First-principles data

LaZnPO (R-3m, no. 166) | r²SCAN (remark: without LO-TO splitting) | highest zone-center phonon frequency: 417 cm⁻¹
Mg<sub>3</sub>CuAg<sub>2</sub> (P4/mmm, no. 123) | GGA-PBEsol (remark: without LO-TO splitting) | highest zone-center phonon frequency: 269 cm⁻¹
Li<sub>2</sub>TlAsI<sub>6</sub> (R-3, no. 148) | GGA-PBEsol (remark: without LO-TO splitting) | highest zone-center phonon frequency: 250 cm⁻¹
HgZnSe<sub>2</sub> (Cm, no. 8) | PET-MAD-S 1.6 (machine-learned potential) (remark: without LO-TO splitting) | highest zone-center phonon frequency: 212 cm⁻¹